ε-tricobalt nitride, (11-20) in-plane biaxial strain of -1.5%, no out-of-plane cell relaxation by r2SCAN (remark: doubtful) => E_strain 7.106 meV atom⁻¹, mean biaxial stress (tension positive) -8.249 GPa
As1 C2 Mn4 Ni1 [P-6m2, No. 187] by r2SCAN => mean density of states in a window of roughly ±0.2 eV centred on EF 0.523 states/eV per atom, spin polarization near the Fermi level -39.17 %, Hill-averaged shear modulus GH 70.25 GPa, isotropic Young's modulus in the Voigt–Reuss–Hill (VRH) scheme 180.6 GPa, elastic modulus C11 258.4 GPa, elastic modulus C12 120.0 GPa
SrPbBi4O8 [Cm] by RS-DDH => calculated energy band gap 3.34 eV
Co2 Ir1 [Fd-3m, No. 227] by r2SCAN => mean atomic volume 12.1 Å^3/atom
BaSrO4 [C2/m] by PBEsol (remark: doubtful) => unit-cell parameter c 5.516 Å, shortest center-to-vertex distance in the Ba coordination polyhedron 2.637 Å, longest center-to-vertex distance in the Ba coordination polyhedron 2.906 Å
Cs3 O2 P1 S2 [Imm2, No. 44] by PBEsol (remark: doubtful) => directional harmonic mean hole mass ⟨1/mh*⟩⁻¹ 1.464 m_0
GdOH [R-3m], +1.5% biaxial strain in the (0001) plane by PBEsol => mean atomic volume 13.2 Å^3/atom
Cd3 Hg2 Te6 Zn1 [P3m1, No. 156] by PBEsol => Hill-averaged shear modulus GH 14.67 GPa, isotropic Young's modulus in the Voigt–Reuss–Hill (VRH) scheme 39.48 GPa, elastic modulus C11 62.30 GPa, elastic modulus C12 34.91 GPa, elastic modulus C13 28.31 GPa, elastic modulus C33 77.01 GPa
Cd1 K2 Sb2 Sr1 [P-4m2, No. 115] by LDA (remark: doubtful: it includes the strain energy of another functional's geometry) => ΔHf -0.59 eV/atom
CrFe2Ni5 [I4/mmm], -2% biaxial strain in the (001) plane by MEAM (force field) => mean atomic volume 11.1 Å^3/atom
As2 B7 P1 Sb4 [R3m, No. 160] by PET-OMAD-S (machine-learned potential) => B0 115 GPa
2H-WSSe by LDA => elastic modulus C33 76.50 GPa, elastic modulus C44 28.58 GPa, VRH Poisson's ratio 0.211